First-principles data

When gaseous CuMe⁺ (doublet, cation of: methylcopper) is calculated with ωB97X-D3(BJ), the r(Cu-C) is 1.998 Å. We ran scalar-relativistic Hartree-Fock on an isolated pair of neutral K and Sn atoms (lowest electronic state found, relative to the separate atoms) (remark: not checked against measurements) and found that its V(r = 0.6 Å) is 1000.6 eV, its V(r = 0.7 Å) is 590.3 eV, its V(r = 0.8 Å) is 365.3 eV, its V(r = 0.9 Å) is 238.8 eV, its V(r = 1 Å) is 162.3 eV and its V(r = 1.1 Å) is 112.9 eV. We ran r²SCAN+rVV10 on a 3-atom Pt cluster on bare monoclinic HfO2(-111) (unreacted with the surface) (remark: this method missed its lab check) and found that its energy of the heaped or upright form less the flat-lying form is -0.43 eV. We ran RPBE//rev-vdW-DF2 on NH₂NH(ads) on Rh(211) (remark: the same calculation in rev-vdW-DF2 missed its lab check) and found that its ΔE_form (ref. NH₃(g) and H₂(g)) is 1.30 eV. When the gas-phase dissociative ionization e⁻ + MeSO3H → CH3SO3 + H⁺ + 2 e⁻ (parent molecule: methanesulfonic acid) is calculated with B2GP-PLYP-D3(BJ)//ωB97X-D3(BJ) (remark: not checked against measurements), the reaction threshold energy from thermochemistry at 0 K is 18.11 eV. When the reaction Zr(N(CH3)2)4* → Zr(N(CH3)2)3* + N(CH3)2* on Si-terminated ZrSi2(021) (axes c < a < b) is calculated with harmonic transition-state theory on optB88-vdW//rev-vdW-DF2 (remark: the same calculation in rev-vdW-DF2 missed its lab check on barriers), the log₁₀ of the forward rate constant kf (s⁻¹) at 200 °C is 9.7, the log₁₀ of the forward rate constant kf (s⁻¹) at 300 °C is 10.3, the log₁₀ of the forward rate constant kf (s⁻¹) at 400 °C is 10.8, the log10 kb (s⁻¹ per site, unit coverages) at 300 °C is 2.0 and the log10 of the probability of reaction per surface impingement from the gas at 300 °C is 0.0. We ran DD-PBE0 on amorphous indium zinc oxide (In:Zn = 1:3 in atomic ratio) with interstitial fluorine (at a site where it rests at charge -1 as a fluoride ion, with F bonded to Zn at 2.03 Å, Zn at 2.07 Å, Fermi level at the conduction band minimum, against ½F2) (remark: a learned potential made the glass; not checked against measurements; one site in one model) and found that its defect formation energy, q = -1 is -3.02 eV. We ran DFT (r2SCAN) on a Ga atom (bonded to 5 O; 3.71 Å from the defect) at interstitial H (charge -1; as H on metal; nearest metals Zn at 1.6 Å, In at 1.8 Å, In at 3.4 Å, In at 3.4 Å and Zn at 3.4 Å) in amorphous InGaZnO₄ generated with a cooling rate of 3 K/ps (remark: not checked against measurements; a learned potential made the glass; usually not the lowest form at this charge; includes a lasting rearrangement of the glass; without the cell's charged background, about 0.2 eV higher per unit of positive charge; with the core hole its sign may differ) and found that its Ga 1s binding energy shift in the initial-state approximation, relative to the Ga mean in the pristine film is -0.03 eV and its initial-state ΔBE(Ga 1s) vs. the same atom without the defect is -0.07 eV. When an N atom (bonded to H and 2 C, and to Ru of the surface) of intact adsorbed HNMe2 on Ru(0001), with a quarter layer of O in hcp hollows (2×2) (coverage 0.99 per nm²) is calculated with PBEsol ΔSCF on r²SCAN+rVV10 geometries (remark: not checked against measurements), the core-level N 1s binding-energy shift (relative to N bonded to H and 2 C in gaseous HNMe2, after adding the adsorbate-free surface's work function) is 0.14 eV. We ran B2GP-PLYP-D3(BJ)//ωB97X-D3(BJ) on the unimolecular decomposition of AsH₂(NCO)(g) to AsH(NCO)(g) and H(g) (remark: not checked against measurements) and found that its energy required to break the bond at T = 0 K is 2.84 eV. When rutile TiO2 ((101) film strained 25% of the way to the lattice of RhO2, space group P21/c, the ideal rutile cell's axes, single domain at 0 K and fixed strain) is calculated with DFT (PBEsol) (remark: the same calculation in r2SCAN+rVV10 missed its lab check; a very soft mode makes the permittivity uncertain normal to the film; functionals disagree over twofold along one direction; its symmetry isn't settled; undoped rutile TiO2 comes out much too soft), the smallest principal static dielectric constant εs,min is 336, the intermediate principal static dielectric constant is 392 and the largest principal static dielectric constant is 1050. When a Zn atom (neighbours O at 1.91, 1.93, 1.94 and 2.03 Å; nearest metal Zn at 2.91 Å; 4.03 Å from the defect) at interstitial H (charge 0; as H on metal; nearest metals Zn at 1.7 Å, Zn at 1.8 Å, Zn at 2.1 Å, Ga at 3.3 Å and Ga at 3.5 Å) in amorphous oxide of Ga and Zn in the atomic ratio 2:1 is calculated with DFT (r2SCAN) (remark: a learned potential made the glass; the isotropic part lacks core polarization; this form is never the stable one in HSE06), the a_iso(⁶⁷Zn) is -9.4 MHz, the principal value of A(⁶⁷Zn) with the smallest magnitude is -7.3 MHz, the ⁶⁷Zn HFC tensor principal value of intermediate magnitude is -9.2 MHz and the principal ⁶⁷Zn hyperfine coupling constant of largest magnitude is -11.5 MHz.